Relaxed structures from a DFT study of an adlayer of Me-amd on Al/Cu-terminated θ-CuAl2(101)

They can include metastable forms and reference structures, such as a clean host or a free molecule. Learned potentials proposed many of the starting structures, and made any amorphous part.

A slab (64 Al, 32 C, 32 Cu, 72 H and 16 N atoms), relaxed in rev-vdW-DF2 with the first 40 atoms held:
216
Lattice="14.366 0 0 -5.9777 13.0633 0 0 0 25" pbc="T T F"
Al 4.841 0.175 6
Al 9.481 1.808 6
Al -0.245 3.441 6
Al 4.395 5.074 6
Al 9.035 6.707 6
Al -0.691 8.339 6
Al 3.949 9.972 6
Al 8.589 11.605 6
Cu 0.677 1.055 6.348
Cu 5.317 2.688 6.348
Cu 9.958 4.321 6.348
Cu 0.232 5.954 6.348
Cu 4.872 7.587 6.348
Cu 9.512 9.22 6.348
Cu -0.214 10.852 6.348
Cu 4.426 12.485 6.348
Al 12.49 0.901 6.696
Al 2.764 2.534 6.696
Al 7.404 4.167 6.696
Al -2.322 5.8 6.696
Al 2.318 7.433 6.696
Al 6.958 9.066 6.696
Al -2.768 10.699 6.696
Al 1.872 12.332 6.696
Al 7.045 1.556 7.896
Al 11.685 3.189 7.896
Al 1.959 4.822 7.896
Al 6.599 6.455 7.896
Al -3.127 8.088 7.896
Al 1.513 9.721 7.896
Al 6.153 11.353 7.896
Al -3.573 12.986 7.896
Cu 4.492 1.402 8.244
Cu 9.132 3.035 8.244
Cu -0.594 4.668 8.244
Cu 4.046 6.301 8.244
Cu 8.686 7.934 8.244
Cu -1.04 9.567 8.244
Cu 3.6 11.2 8.244
Cu 8.24 12.833 8.244
Al 9.987 0.669 8.584
Al 0.274 2.3 8.598
Al 4.902 3.935 8.582
Al 9.553 5.566 8.597
Al -0.185 7.201 8.584
Al 4.468 8.831 8.598
Al 9.096 10.467 8.582
Al -0.619 12.098 8.597
Al 12.451 0.886 9.59
Al 2.759 2.51 9.588
Al 7.365 4.15 9.592
Al -2.326 5.775 9.585
Al 2.279 7.417 9.59
Al 6.953 9.042 9.588
Al -2.807 10.681 9.592
Al 1.868 12.307 9.585
Cu 3.577 0.106 10.196
Cu 8.167 1.766 10.188
Cu -1.506 3.369 10.194
Cu 3.084 5.031 10.189
Cu 7.771 6.637 10.196
Cu -2.005 8.298 10.188
Cu 2.688 9.901 10.194
Cu 7.278 11.562 10.189
Al 5.463 1.69 10.63
Al 10.126 3.241 10.555
Al 0.383 4.958 10.639
Al 5.046 6.504 10.551
Al 9.657 8.222 10.63
Al -0.046 9.773 10.555
Al 4.577 11.49 10.639
Al -5.125 13.036 10.551
Cu 7.158 0.243 11.713
Cu 2.083 3.508 11.72
Cu -3.013 6.775 11.713
Cu 6.277 10.04 11.72
Cu 11.82 1.885 11.785
Cu 6.741 5.151 11.783
Cu 1.648 8.417 11.785
Cu -3.431 11.683 11.783
Al 9.67 0.704 11.972
Al 4.595 3.968 11.976
Al -0.502 7.235 11.972
Al 8.789 10.5 11.976
Al 2.578 1.2 12.204
Al -0.075 2.438 12.153
Al 11.863 4.47 12.193
Al 9.205 5.7 12.155
Al 6.772 7.731 12.204
Al 4.12 8.97 12.153
Al 1.692 11.002 12.193
Al -0.966 12.232 12.155
Al 7.428 2.917 12.257
Al 2.39 6.201 12.253
Al -2.744 9.449 12.257
Al 6.584 12.733 12.253
H 4.948 2.126 13.786
H 0.048 5.501 13.85
H 9.142 8.657 13.786
H 4.242 12.033 13.85
N 9.183 0.769 13.919
N 4.129 4.029 13.925
N -0.989 7.301 13.919
N 8.323 10.561 13.925
N 2.67 0.368 14.004
H 0.608 0.564 14.049
N 11.937 3.624 13.987
H 9.872 3.794 14.004
N 6.864 6.9 14.004
H 4.802 7.096 14.049
N 1.765 10.156 13.987
H -0.3 10.326 14.004
N 7.83 2.638 14.145
N -0.2 3.062 14.074
N 2.794 5.911 14.139
N 9.087 6.31 14.081
N -2.341 9.169 14.145
N 3.994 9.594 14.074
N 6.988 12.443 14.139
N -1.084 12.841 14.081
H 1.867 3.059 14.182
H 11.152 6.293 14.194
H 6.061 9.591 14.182
H 0.981 12.824 14.194
H 6.925 4.468 14.439
H -3.247 10.999 14.439
H 11.946 1.144 14.487
H 1.774 7.676 14.487
C 4.516 2.784 14.552
C -0.534 6.092 14.57
C 8.71 9.316 14.552
C 3.66 12.624 14.57
C 3.755 0.051 14.716
C 1.419 0.262 14.718
C 8.499 1.606 14.688
C -1.343 3.321 14.706
C 10.675 3.481 14.676
C 3.471 4.89 14.69
C 7.949 6.583 14.716
C 5.613 6.794 14.717
C -1.672 8.138 14.688
C 2.851 9.853 14.706
C 0.503 10.012 14.676
C 7.665 11.422 14.69
C 1.014 3.284 14.837
C 5.208 9.816 14.837
H 10.516 2.429 14.927
H -1.393 5.496 14.886
C 10.3 6.501 14.854
H 0.344 8.961 14.927
H 2.801 12.027 14.886
C 0.128 13.033 14.854
C 12.568 0.436 15.05
H 3.639 2.294 14.982
C 7.475 3.728 15.035
H 5.448 5.753 15.011
C 2.396 6.968 15.05
H 7.833 8.825 14.982
C -2.696 10.259 15.035
H -4.723 12.284 15.011
H 1.088 4.334 15.141
H 5.282 10.866 15.141
H 6.182 1.007 15.2
H 10.376 7.539 15.2
H 5.258 2.909 15.348
H 9.452 9.441 15.348
H 13.443 0.973 15.44
H 3.271 7.504 15.44
H 8.37 4.203 15.459
H 0.082 6.29 15.455
H -1.802 10.734 15.459
H 4.277 12.821 15.455
H 1.386 0.878 15.628
H 10.616 4.063 15.607
H 5.58 7.409 15.628
H 0.445 10.595 15.607
H 1.097 2.669 15.747
H 10.374 5.852 15.74
H 5.292 9.201 15.747
H 0.203 12.383 15.74
H 11.997 0.071 15.919
H 6.838 3.43 15.884
H 1.825 6.602 15.919
H -3.334 9.961 15.884
C 3.653 0.031 16.232
C 8.504 1.389 16.191
C -1.453 3.303 16.221
C 3.501 4.77 16.204
C 7.847 6.562 16.232
C -1.668 7.921 16.191
C 2.742 9.834 16.221
C 7.695 11.302 16.204
H 8.234 0.354 16.439
H -1.938 6.885 16.439
H 12.119 2.615 16.547
H 4.149 3.96 16.547
H 1.947 9.147 16.547
H 8.344 10.491 16.547
H 3.395 1.028 16.628
H 9.51 1.563 16.61
H -1.72 4.299 16.614
H 2.496 4.598 16.622
H 7.049 5.88 16.56
H 7.589 7.559 16.628
H -0.662 8.094 16.61
H 2.475 10.83 16.614
H 6.69 11.13 16.622
H -3.122 12.412 16.56
H 7.81 2.05 16.716
H -0.522 2.993 16.704
H 3.87 5.705 16.652
H 8.777 6.245 16.71
H -2.361 8.581 16.716
H 3.672 9.524 16.704
H 8.064 12.237 16.653
H -1.394 12.776 16.71

A slab (64 Al, 36 C, 32 Cu, 81 H and 18 N atoms), relaxed in rev-vdW-DF2 with the first 40 atoms held:
231
Lattice="14.366 0 0 -5.9777 13.0633 0 0 0 25" pbc="T T F"
Al 4.841 0.175 6
Al 9.481 1.808 6
Al -0.245 3.441 6
Al 4.395 5.074 6
Al 9.035 6.707 6
Al -0.691 8.339 6
Al 3.949 9.972 6
Al 8.589 11.605 6
Cu 0.677 1.055 6.348
Cu 5.317 2.688 6.348
Cu 9.958 4.321 6.348
Cu 0.232 5.954 6.348
Cu 4.872 7.587 6.348
Cu 9.512 9.22 6.348
Cu -0.214 10.852 6.348
Cu 4.426 12.485 6.348
Al 12.49 0.901 6.696
Al 2.764 2.534 6.696
Al 7.404 4.167 6.696
Al -2.322 5.8 6.696
Al 2.318 7.433 6.696
Al 6.958 9.066 6.696
Al -2.768 10.699 6.696
Al 1.872 12.332 6.696
Al 7.045 1.556 7.896
Al 11.685 3.189 7.896
Al 1.959 4.822 7.896
Al 6.599 6.455 7.896
Al -3.127 8.088 7.896
Al 1.513 9.721 7.896
Al 6.153 11.353 7.896
Al -3.573 12.986 7.896
Cu 4.492 1.402 8.244
Cu 9.132 3.035 8.244
Cu -0.594 4.668 8.244
Cu 4.046 6.301 8.244
Cu 8.686 7.934 8.244
Cu -1.04 9.567 8.244
Cu 3.6 11.2 8.244
Cu 8.24 12.833 8.244
Al -0.565 12.106 8.544
Al 10.036 0.661 8.631
Al 0.236 2.291 8.552
Al 4.974 3.946 8.598
Al 9.543 5.547 8.591
Al -0.147 7.179 8.557
Al 4.459 8.809 8.571
Al 9.054 10.464 8.554
Al 2.713 2.52 9.544
Al 6.895 9.003 9.611
Al -2.819 10.666 9.564
Al 7.38 4.181 9.712
Al -2.312 5.679 9.691
Al 2.263 7.423 9.671
Al 12.51 0.922 9.855
Al 1.801 12.277 9.909
Cu -1.887 8.202 10.137
Cu 3.583 0.204 10.151
Cu 8.171 1.773 10.203
Cu 3.23 5.016 10.195
Cu 7.775 6.625 10.187
Cu 2.753 9.924 10.16
Cu -1.384 3.389 10.277
Cu 7.345 11.659 10.292
Al 9.996 8.024 10.386
Al 0.211 9.666 10.439
Al 1.03 0.059 10.546
Al 10.382 3.167 10.482
Al 4.828 11.214 10.509
Al 5.637 1.73 10.591
Al 0.695 4.833 10.596
Al 5.295 6.584 10.634
Al 9.221 10.373 11.378
Al -0.654 12.008 11.366
Al 9.922 0.642 11.472
Al 9.483 5.412 11.536
Al -0.184 7.179 11.674
Cu 2.514 3.29 11.805
Al 5.018 4.116 11.811
Cu -2.812 6.695 11.828
Cu 6.618 9.981 11.824
Cu -3.124 11.684 11.787
Al 0.244 2.307 11.872
Cu 1.853 8.574 11.926
Al 4.424 8.8 11.946
Cu 7.329 0.271 12.149
Cu 11.942 2.095 12.075
Al 2.893 6.395 12.186
Al 7.99 8.009 12.248
Al -2.191 9.508 12.184
Al 7.723 3.053 12.292
Cu 7.086 5.511 12.375
Al 6.194 12.596 12.529
Al 2.636 0.939 12.71
Al 2.999 11.463 12.701
Al 11.729 4.44 12.904
H 4.948 2.028 13.303
H -0.625 4.911 13.315
H -5.314 12.702 13.348
H 0.189 10.554 13.528
N 4.162 3.926 13.611
N -0.729 6.997 13.582
H 0.864 5.655 13.707
N 2.152 9.897 13.671
N 12.43 1.159 13.857
N 0.063 2.33 13.868
H 9.897 9.384 13.88
H 7.964 10.713 13.874
H -0.841 12.27 13.935
N 6.636 0.662 14.029
H 1.599 3.696 13.958
C -0.198 5.709 13.964
N 4.146 8.858 13.956
N -1.836 8.986 14.023
N 7.99 2.506 14.145
C 4.536 2.633 14.122
N 3.015 5.875 14.055
N 8.473 7.898 14.124
H 6.09 8.269 14.125
H 10.361 1.203 14.164
H 10.875 6.741 14.174
H -4.553 11.359 14.187
N 6.043 11.431 14.154
C 0.857 10.119 14.279
C -4.834 12.415 14.301
H 9.776 3.527 14.357
H 9.578 5.589 14.411
N 7.195 6.005 14.411
C 13.548 1.621 14.518
C 3.573 4.733 14.486
C -1.26 7.843 14.46
C 3.072 9.346 14.525
H -2.549 10.889 14.499
N 2.27 0.221 14.589
H 3.701 2.134 14.624
H 1.757 7.433 14.587
H 0.44 9.16 14.592
N 3.831 11.89 14.579
C 11.277 1.351 14.747
C 1.057 3.046 14.654
C 5.166 8.181 14.703
C 9.433 8.816 14.7
C 7.209 10.741 14.662
C -0.397 12.959 14.663
C 7.184 1.615 14.755
C 10.526 5.937 14.842
H 4.927 7.114 14.769
H 5.321 2.72 14.878
H 6.201 4.251 14.871
N 11.54 4.896 14.908
C 7.849 7.028 14.936
H 6.982 9.703 14.916
C 8.916 3.245 14.972
H -0.373 5.402 14.998
C -2.129 10.014 15.018
C 5.039 11.553 15.023
H 4.781 0.531 15.055
H 1.78 2.388 15.147
H 11.294 2.377 15.129
C 2.333 6.642 15.079
H -5.59 12.506 15.077
H 10.235 8.286 15.221
H 0.896 10.78 15.153
H 1.913 12.387 15.211
H 0.528 3.651 15.407
H 8.498 4.166 15.389
C 6.466 5.187 15.356
H 9 9.535 15.412
H -0.042 12.369 15.531
C 2.944 12.523 15.524
H 9.112 0.542 15.551
H 11.267 0.666 15.609
H -1.226 10.352 15.554
H 7.631 11.22 15.558
H 5.546 5.68 15.7
H 1.629 6.033 15.666
H 5.329 8.581 15.714
H 9.299 2.635 15.806
H 10.328 6.386 15.823
H 3.05 7.075 15.785
H -2.847 9.683 15.783
C 2.568 0.245 15.932
C 13.675 1.334 15.994
C 3.487 4.398 15.96
C -1.188 7.615 15.951
C 2.806 9.358 16.011
H 13.376 0.297 16.197
C 6.907 1.727 16.247
H 4.092 3.531 16.227
C 11.93 4.599 16.189
H -0.767 6.641 16.214
H 0.335 1.488 16.346
H 2.455 4.166 16.258
H 7.037 4.951 16.271
H 1.898 8.795 16.262
H -4.287 11.309 16.297
H 5.836 1.589 16.449
C 7.854 7.253 16.436
H -2.188 7.691 16.406
H -0.575 8.403 16.42
H 2.621 10.379 16.354
N 3.241 1.231 16.465
N -1.21 4.243 16.468
C 5.333 11.292 16.496
H 13.018 1.99 16.572
H 7.212 2.7 16.647
H 3.797 5.26 16.567
H 3.634 8.938 16.59
H 5.82 10.317 16.621
H 3.045 12.174 16.562
H 8.308 8.21 16.712
H 7.431 0.946 16.82
H 6.825 7.234 16.828
C -3.886 12.172 16.832
H 6.035 12.04 16.898
H 9.879 4.757 16.977
H 8.401 6.457 16.965
H 4.448 11.302 17.134
C 10.914 4.704 17.326
H -3.043 11.827 17.451
H -4.661 12.531 17.532
C -0.819 4.029 17.845
C 3.535 1.206 17.879
H 0.239 3.72 17.871
H 11.006 3.814 17.969
H 11.111 5.576 17.974
H 4.223 0.385 18.175
H 4.028 2.15 18.162
H -1.392 3.243 18.38
H 2.635 1.109 18.52
H -0.907 4.948 18.459

A slab (64 Al, 36 C, 32 Cu, 81 H and 18 N atoms), relaxed in rev-vdW-DF2 with the first 40 atoms held:
231
Lattice="14.366 0 0 -5.9777 13.0633 0 0 0 25" pbc="T T F"
Al 4.841 0.175 6
Al 9.481 1.808 6
Al -0.245 3.441 6
Al 4.395 5.074 6
Al 9.035 6.707 6
Al -0.691 8.339 6
Al 3.949 9.972 6
Al 8.589 11.605 6
Cu 0.677 1.055 6.348
Cu 5.317 2.688 6.348
Cu 9.958 4.321 6.348
Cu 0.232 5.954 6.348
Cu 4.872 7.587 6.348
Cu 9.512 9.22 6.348
Cu -0.214 10.852 6.348
Cu 4.426 12.485 6.348
Al 12.49 0.901 6.696
Al 2.764 2.534 6.696
Al 7.404 4.167 6.696
Al -2.322 5.8 6.696
Al 2.318 7.433 6.696
Al 6.958 9.066 6.696
Al -2.768 10.699 6.696
Al 1.872 12.332 6.696
Al 7.045 1.556 7.896
Al 11.685 3.189 7.896
Al 1.959 4.822 7.896
Al 6.599 6.455 7.896
Al -3.127 8.088 7.896
Al 1.513 9.721 7.896
Al 6.153 11.353 7.896
Al -3.573 12.986 7.896
Cu 4.492 1.402 8.244
Cu 9.132 3.035 8.244
Cu -0.594 4.668 8.244
Cu 4.046 6.301 8.244
Cu 8.686 7.934 8.244
Cu -1.04 9.567 8.244
Cu 3.6 11.2 8.244
Cu 8.24 12.833 8.244
Al 0.24 2.277 8.545
Al -0.157 7.188 8.496
Al -0.55 12.101 8.531
Al 9.991 0.677 8.579
Al 4.997 3.936 8.59
Al 9.558 5.552 8.616
Al 4.524 8.828 8.57
Al 9.066 10.447 8.58
Al 2.726 2.468 9.557
Al -2.809 10.655 9.611
Al 12.448 0.965 9.706
Al 2.339 7.359 9.651
Al 7.382 4.224 9.806
Al -2.343 5.694 9.829
Al 1.854 12.324 9.769
Al 6.87 9.107 9.856
Cu 3.601 0.158 10.128
Cu 8.138 1.809 10.19
Cu -1.438 3.362 10.199
Cu 3.255 4.931 10.246
Cu 7.81 6.674 10.23
Cu -1.888 8.24 10.196
Cu 2.814 9.88 10.168
Cu 7.362 11.631 10.189
Al 0.277 9.548 10.384
Al 10.312 3.272 10.45
Al 0.747 4.479 10.533
Al 9.995 8.014 10.461
Al 4.846 11.345 10.528
Al 1.042 0.084 10.572
Al 5.566 1.746 10.571
Al 5.266 6.514 10.591
Al -0.011 6.93 11.22
Al -0.676 11.862 11.322
Al 9.915 0.675 11.407
Al 9.166 10.455 11.465
Al 9.547 5.504 11.617
Al 4.704 8.876 11.729
Cu -3.138 11.711 11.813
Cu 2.466 3.096 11.879
Al 4.902 4.055 11.945
Cu 2.057 8.301 11.888
Cu 7.21 0.303 11.981
Al 0.113 2.228 11.951
Cu 11.818 2.358 12.123
Cu -2.638 6.799 12.06
Al 1.99 10.976 12.172
Al 6.47 13.042 12.215
Al 7.569 2.946 12.328
Cu 7.036 5.43 12.325
Al 2.317 5.914 12.341
Al 7.821 8.107 12.256
Al -2.797 9.399 12.338
Cu 6.722 10.555 12.273
Al 2.584 0.779 12.937
H -0.397 8.744 13.074
Al 11.416 4.497 13.338
H 5.022 1.89 13.376
H 4.588 6.654 13.387
N 1.431 9.557 13.545
H -5.422 12.741 13.515
H -0.915 4.998 13.6
N 5.016 8.652 13.66
N 4.022 3.688 13.757
H 0.177 6.316 13.829
H -0.433 11.672 13.785
N 6.706 0.338 13.93
N 12.302 1.148 13.915
N -0.075 2.307 13.928
N -1.828 6.893 13.875
N 2.872 11.149 13.918
H 1.307 3.791 14.027
C 0.169 9.039 13.964
H 10.243 1.405 14.102
C 4.355 7.461 14.098
H 3.276 7.635 14.11
N 8.081 7.945 14.14
H 9.312 9.599 14.071
H 4.58 12.259 14.095
N 7.864 2.308 14.165
C 4.559 2.419 14.222
C -0.795 5.935 14.192
N -2.619 9.02 14.248
N 6.223 10.51 14.229
N 2.632 5.465 14.295
N 6.963 5.942 14.323
H 9.892 6.26 14.313
H 9.052 0.024 14.54
H 9.354 3.7 14.465
H -0.4 9.796 14.511
C 2.13 10.229 14.489
H -4.902 11.376 14.481
C -0.159 12.425 14.537
C -5.029 12.465 14.511
C 13.39 1.642 14.594
H 0.274 8.153 14.6
C 5.453 9.5 14.592
H -2.906 11.054 14.561
C 3.616 12.139 14.597
C 7.214 1.261 14.716
C 11.124 1.412 14.749
H 3.806 1.791 14.711
C 0.87 3.068 14.713
H 6.181 4.077 14.74
C 3.359 4.405 14.673
C -2.078 7.88 14.723
N 2.171 0.134 14.804
C 8.84 8.962 14.826
H 6.896 12.357 14.821
C 7.468 7.02 14.892
H -1.092 12.881 14.905
H 5.332 2.551 14.991
H 1.638 7.162 14.994
H 1.666 2.438 15.132
C 8.674 3.094 15.069
H 4.683 7.111 15.082
H 11.21 2.419 15.176
C 6.269 5.05 15.217
H -0.732 5.635 15.244
C -2.712 10.152 15.156
H -5.79 12.707 15.243
N 11.159 4.917 15.307
C 10.05 5.857 15.326
C 6.582 11.431 15.283
H 5.263 5.423 15.439
C 2.05 6.233 15.392
H 9.638 8.519 15.435
H 0.305 11.911 15.395
H 0.341 3.604 15.518
H 8.222 9.602 15.466
H 10.992 0.7 15.581
H 9.103 5.404 15.63
H 9.281 2.468 15.736
H 8.09 3.766 15.705
H -1.776 10.333 15.716
H 3.785 11.91 15.661
H 1.237 5.695 15.905
H -3.51 10.038 15.906
H 7.399 11.062 15.929
H 10.245 6.713 15.993
C 1.928 9.996 15.959
H 5.75 11.674 15.96
C 2.541 0.106 16.128
C 13.473 1.495 16.089
C 3.369 4.014 16.14
C 5.1 9.355 16.06
C 7.054 1.169 16.219
H 6.769 4.915 16.191
H 2.804 6.506 16.151
C -1.735 7.801 16.196
H 2.282 8.995 16.249
H 0.857 10.037 16.203
H 3.745 3 16.304
H 4.535 8.45 16.291
H 12.95 0.601 16.447
H 0.154 1.464 16.415
C 7.389 7.19 16.401
H 4.494 10.209 16.38
H 6.041 0.828 16.464
H -1.453 6.789 16.498
H -0.916 8.486 16.465
H 7.769 0.442 16.644
N 3.552 0.809 16.568
H 13.016 2.38 16.552
H 2.358 4.06 16.566
C 11.646 4.665 16.562
H 2.44 10.744 16.576
H 7.223 2.132 16.716
H 3.979 4.721 16.726
H 7.751 8.166 16.734
H 5.999 9.376 16.688
H -4.899 11.588 16.674
N -1.462 4.361 16.758
H 6.357 7.066 16.753
H -2.606 8.116 16.794
H 7.988 6.427 16.919
C -4.211 12.308 17.124
H 9.645 4.649 17.453
C 10.692 4.802 17.742
H -3.5 11.75 17.752
H -4.793 12.949 17.808
C 3.863 0.792 17.979
H 0.104 3.953 18.072
C -0.975 4.181 18.112
H 4.651 1.534 18.184
H 10.769 5.8 18.209
H -1.728 12.875 18.334
H 10.943 4.067 18.519
H 3.004 1.048 18.632
H -1.452 3.347 18.668
H -1.095 5.088 18.736

A slab (64 Al and 32 Cu atoms), relaxed in rev-vdW-DF2 with the first 40 atoms held:
96
Lattice="14.366 0 0 -5.9777 13.0633 0 0 0 25" pbc="T T F"
Al 4.841 0.175 6
Al 9.481 1.808 6
Al -0.245 3.441 6
Al 4.395 5.074 6
Al 9.035 6.707 6
Al -0.691 8.339 6
Al 3.949 9.972 6
Al 8.589 11.605 6
Cu 0.677 1.055 6.348
Cu 5.317 2.688 6.348
Cu 9.958 4.321 6.348
Cu 0.232 5.954 6.348
Cu 4.872 7.587 6.348
Cu 9.512 9.22 6.348
Cu -0.214 10.852 6.348
Cu 4.426 12.485 6.348
Al 12.49 0.901 6.696
Al 2.764 2.534 6.696
Al 7.404 4.167 6.696
Al -2.322 5.8 6.696
Al 2.318 7.433 6.696
Al 6.958 9.066 6.696
Al -2.768 10.699 6.696
Al 1.872 12.332 6.696
Al 7.045 1.556 7.896
Al 11.685 3.189 7.896
Al 1.959 4.822 7.896
Al 6.599 6.455 7.896
Al -3.127 8.088 7.896
Al 1.513 9.721 7.896
Al 6.153 11.353 7.896
Al -3.573 12.986 7.896
Cu 4.492 1.402 8.244
Cu 9.132 3.035 8.244
Cu -0.594 4.668 8.244
Cu 4.046 6.301 8.244
Cu 8.686 7.934 8.244
Cu -1.04 9.567 8.244
Cu 3.6 11.2 8.244
Cu 8.24 12.833 8.244
Al 10.037 0.644 8.588
Al 0.311 2.278 8.587
Al 4.95 3.91 8.588
Al 9.591 5.543 8.588
Al -0.135 7.176 8.588
Al 4.505 8.809 8.588
Al 9.145 10.442 8.588
Al -0.581 12.075 8.588
Al 12.47 0.854 9.76
Al 2.744 2.486 9.761
Al 7.384 4.118 9.76
Al -2.342 5.752 9.76
Al 2.297 7.385 9.76
Al 6.938 9.017 9.759
Al -2.788 10.651 9.759
Al 1.851 12.283 9.76
Cu 3.636 0.097 10.147
Cu 8.276 1.729 10.147
Cu -1.45 3.362 10.148
Cu 3.19 4.995 10.148
Cu 7.831 6.628 10.148
Cu -1.896 8.261 10.147
Cu 2.744 9.894 10.147
Cu 7.384 11.528 10.148
Al 5.722 1.528 10.508
Al 10.363 3.16 10.507
Al 0.636 4.793 10.509
Al 5.277 6.426 10.508
Al 9.917 8.059 10.508
Al 0.191 9.692 10.508
Al 4.83 11.325 10.507
Al -4.896 12.958 10.508
Al 9.966 0.583 11.647
Al 0.24 2.216 11.648
Al 4.881 3.848 11.647
Al 9.522 5.481 11.647
Al -0.205 7.115 11.648
Al 4.435 8.747 11.647
Al 9.075 10.38 11.646
Al -0.651 12.013 11.647
Cu 7.434 0.348 12.03
Cu 12.074 1.98 12.031
Cu 2.348 3.614 12.032
Cu 6.989 5.246 12.03
Cu -2.738 6.88 12.031
Cu 1.903 8.513 12.031
Cu 6.543 10.144 12.029
Cu -3.185 11.779 12.031
Al 2.768 1.223 12.346
Al 7.409 2.856 12.346
Al 12.05 4.489 12.346
Al 2.324 6.122 12.346
Al 6.963 7.754 12.346
Al -2.762 9.388 12.345
Al 1.878 11.021 12.346
Al 6.517 12.652 12.346
